Computed values

Compound & Symmetry & System & Functional & Result & measured \\
\hline
tetragonal As$_{4}$BeCdSi$_{2}$ & I$\bar{4}$ & - & HSE & theoretical E$_{g}$^dir 1.84 eV; theoretical electronic band gap E$_{g}$ with SOC included 1.69 eV & - \\
triclinic GaIr$_{3}$La$_{4}$O$_{12}$ & P$\bar{1}$ & - & r²SCAN & magnetic moment per atom 0.00 μ_B/atom & - \\
tetragonal AgAsOTh & P4/nmm & - & r²SCAN & cell volume per atom 18.3 Å^3/atom & - \\
rhombohedral AlOsRu$_{6}$Ti$_{6}$(10$\bar{1}$1) slab & R$\bar{3}$ & - & r²SCAN & work function Φ 4.06 eV & - \\
trigonal AlInO$_{6}$Te & P$\bar{3}$1c & - & r2SCAN+rVV10 & cell volume per atom 11.0 Å^3/atom & - \\
trigonal O$_{12}$Te$_{2}$Ti$_{3}$ & P321 & - & r²SCAN & cell volume per atom 12.2 Å^3/atom & - \\
Ge2O3 & R-3 & - & HSE & magnetic moment per atom 0.00 μ_B/atom & - \\
orthorhombic CsTe$_{3}$YZn & Cmcm & - & HSE06+D3 & theoretical E$_{g}$^dir 2.06 eV; theoretical electronic band gap E$_{g}$ with SOC included 1.73 eV; ρ$_{calc}$ 5.51 g cm⁻³; decomposition energy (negative if stable) -17 meV per atom & density = 5.229 g/cm³ (orthorhombic, 153 K, X-ray density) \\
orthorhombic BaCdTe$_{2}$ & Pnma & - & r²SCAN & E$_{f}$ -1.30 eV atom⁻¹ & - \\
orthorhombic CsNb$_{2}$O$_{4}$ & Pmm2 & compare: mixture & RPBE against the same mixture relaxed again & RPBE reaction energy for formation from the competing phases 40 meV per atom & - \\
orthorhombic manganese aluminum & Pmma & - & r²SCAN & shear modulus μ 66 GPa; Young's modulus 158 GPa & - \\
Zr3SiB5 & Cmcm & - & r²SCAN & E$_{f}$ -0.90 eV atom⁻¹ & - \\